First-principles data

Formula, System, Functional, Calculated lowest direct band-gap energy E_dir [eV], experimental value
LaLuO3, "(11-20) film, about 8 Å thick (on the ordered crystal's own axes), with Y for the outermost La", HSE06@PBE, 4.431, -
CdTe (110) surface, 7.0 Å thin film, HSE06@PBE, 2.108, "bulk CdTe (zinc blende, F-43m): band gap = 1.5 eV"